Computed values

Q: What does vdW-DF2 give for Fe₅PdNi₆ (#65)?
A: The net moment is 1.39 μB/atom.

Q: What does SG4 give for BaSr₃Hf₄O₁₂ (#38)?
A: The volume is 13.7 Å³/atom.

Task: estimate the optPBE-vdW result for MgIrCuZn (Pmmm).
Answer: density of states within about 0.2 eV of the Fermi level 0.297 states/eV per atom and mean Fermi velocity 6.679 10⁵ m/s

Q: What does rMS-RPBEl give for MnCo₂B₄ (#71) (moments alternating up-down-up-down) (remark: doubtful: it includes the strain energy of another functional's geometry)?
A: The energy relative to the parallel start is 28.02 meV per Mn atom.

Task: estimate the DFT (PBEsol) result for TiTaRe₃ (#42) ((001) plane strained biaxially by -2.4%).
Answer: volume 14.8 Å³/atom

Task: estimate the DFT (PBEsol) result for AgIn₈ (#139).
Answer: energy of formation 0.02 eV/atom

Q: What does DFT (PBEsol) give for HfScRu (Pmmm) (-0.75% uniaxial strain along [010])?
A: The volume is 18.1 Å³/atom.

Q: What does PET-OMat-S (machine-learned potential) give for Zr₅Al₂C₂N (#166) (remark: without LO-TO splitting)?
A: The top optical phonon is 596 cm-1.

Task: estimate the DFT (r2SCAN) result for ZnHgSSe (#156) ((101̄0)-plane biaxial strain: -4.5%, cell clamped out of plane) (remark: without LO-TO splitting).
Answer: top optical phonon 345 cm-1

Q: What does DFT (PBEsol) give for IrRh₆Cd (#123)?
A: The elastic constant C44 is 148.2 GPa, the Poisson's ratio (Hill average) is 0.281, the longitudinal speed of sound in a polycrystal is 5.679 km/s, the transverse speed of sound in a polycrystal is 3.135 km/s and the elastic Debye temperature is 430.0 K.

Q: What does DFT (PBEsol) give for La2PbTiO6 (R3)?
A: The mean electron mass is 3.99 m_e.

Q: What does DFT (LDA) give for In₂Ga₂Sb₃As (#160)?
A: The density of states within about 0.2 eV of the Fermi level is 0.079 states/eV per atom.